Formula & Space group & Case & Method & Remark & Result \\
\hline
(010) surface of fluorinated β-Ga$_2$O$_3$, 11.6 F atoms/nm² & - & ligand transfer F* + SiCl4 → Cl* + SiFCl3, which hands Cl to a top Ga atom (originally bonded to 3 F and 2 O), surface unit cell of 1.37 nm² & r2SCAN+rVV10 & not checked against measurements; the ligand ends on another atom; the surface is metastable, as it has a lower form & reaction energy from the separated reactants to the separated products -0.87 eV \\
isolated slab with 8 metal-atom layers built from bulk ferroelectric Pca21 HfO$_2$ in the (101) orientation & - & polar axis [001], F-substituted surfaces, 3 O per 36 Å² on each face exchanged for 2 F apiece & r2SCAN+rVV10 & not checked against measurements; it may have no barrier to the lower form; only metastable & average bond length d$_{avg}$ in cation layer 1 counted from the face on the positive side of the polarization 2.038 Å; average bond length d$_{avg}$ in cation layer 2 counted from the face on the positive side of the polarization 2.137 Å; average bond length d$_{avg}$ in cation layer 3 counted from the face on the positive side of the polarization 2.120 Å; average bond length d$_{avg}$ in cation layer 4 counted from the face on the positive side of the polarization 2.115 Å; average bond length d$_{avg}$ in cation layer 5 counted from the face on the positive side of the polarization 2.111 Å; average bond length d$_{avg}$ in cation layer 6 counted from the face on the positive side of the polarization 2.133 Å \\
gas-phase reaction SiH3OC(CF3)(CHC(CF3)(O)) → SiH3OC(CF3)(CHCO) + CF3 & - & - & a collision-limit estimate on r2SCAN-D4//PBE0-D3(BJ) with Lindemann falloff & not checked against measurements & log10 of the upper limit to the rate constant in s⁻¹ at 300 °C in 100 Pa of N$_2$ -7.4 \\
gaseous HfF(NMe2)3 & - & name: tris(dimethylamido)fluorohafnium & ωB97X-D3(BJ) & - & zero-point vibrational energy 6.730 eV \\
alpha-AlF3 & R-3c & Ru on Al's site & HSE & - & E$_{ZPL}$ (hole capture, initial charge -1) 6.76 eV; Franck-Condon shift d$_{FC}$ for capture of a hole by a center of charge -1 1.24 eV; mean phonon energy E$_{ph}$ for capture of a hole by the -1 charge state 84 meV; Huang–Rhys factor S (lower bound, hole capture, q = -1) 14.7; classical barrier ΔE$_b$ for non-radiative hole capture in the -1 charge state 6.14 eV; peak photon energy emitted if hole capture by the -1 charge state is radiative 5.52 eV \\
gaseous TaCl4(OEt)⁺ & - & doublet, cation of: tetrachloro(ethoxo)tantalum & ωB97X-D3(BJ) & - & shortest central atom–ligand distance d(Ta–Cl) 2.242 Å; maximum centre-to-ligand Ta–Cl distance 2.424 Å; Ta-O internuclear distance 1.773 Å; smallest Cl–Ta–Cl valence angle 63 degrees; largest angle subtended at Ta by two Cl atoms 143 degrees; smallest Cl–Ta–O valence angle 105 degrees \\
reaction ReO$_3$Br(g) + e⁻ → ReO$_2$Br⁺(g) + O⁻(g) + e⁻ & - & - & CCSD(T)//ωB97X-D3(BJ) & not checked against measurements; some of this molecule's thresholds have a large triples correction & thermodynamic threshold energy at 0 K 14.15 eV \\
erbium-doped ZrO$_2$, monoclinic P21/c polymorph, 6.25% cation-site substitution, 1.56% of O sites vacant as compensation & - & in-plane lattice fixed to the polar phase's (001) plane at 0% biaxial strain, most stable orientation of this phase, one Zr$_{30}$Er$_2$O$_{63}$ special quasirandom structure & GGA-PBEsol & not checked against measurements & shortest axis of the pseudocubic unit cell 5.064 Å; intermediate-length cell edge in the pseudocubic setting 5.265 Å; pseudocubic long-axis length 5.311 Å \\
diamond cubic elemental silicon & - & selenium-oxygen pair (Se$_{Si}$–O$_{i}$), charge 0, atom: O with 2 Si at 1.61 to 1.63 Å, part of the defect & PBEsol ΔSCF on r2SCAN geometries & such values missed their lab check; one k-point can split like atoms by about 0.3 eV & O 1s BE shift referenced to the O_i defect with charge 0 0.33 eV \\
abstraction reaction TiCl$_4$ + CH$_3$ → TiCl$_3$ + CH$_3$Cl in the gas phase & - & - & PW6B95-D3(BJ)//ωB97X-D3(BJ) & the same calculation in ωB97M-V missed its lab check on transition metals' reaction enthalpies & molar reaction enthalpy Δ$_r$H at T = 298 K 6.3 kJ/mol \\
the reaction cyclo[CH(SiCl)CHCHCHCH]* → (Cp)* + SiCl* on Ni-terminated δ-Ni2Si(100) (axes b < a < c) & - & - & harmonic transition-state theory on rev-vdW-DF2 & this method missed its lab check on barriers & log10 k$_{fwd}$ (s⁻¹) at 200 °C 6.6; log10 k$_{fwd}$ (s⁻¹) at 300 °C 7.8; log10 k$_{fwd}$ (s⁻¹) at 400 °C 8.7; lg(k$_{rev}$/s⁻¹) at 300 °C, site-normalised, unit coverages 7.6 \\
a-InGaZnO (In:Ga:Zn = 10:1:1) & - & In atom (bonded to 5 O; 3.47 Å from the defect) (the higher in coupling of 2 such) at interstitial H (charge -1; as a hydroxyl; nearest metals Zn at 2.5 Å, In at 2.6 Å, In at 2.6 Å, In at 3.0 Å and In at 3.3 Å) & HSE06 on r2SCAN geometries & such values missed their lab check, which had only other elements; a learned potential made the glass; it may ionize in a larger cell; metals trap two of the electrons, and in HSE06 such forms are almost never as stable as charge +1 & nuclear quadrupole interaction constant C_Q(¹¹⁵In) 198 MHz \\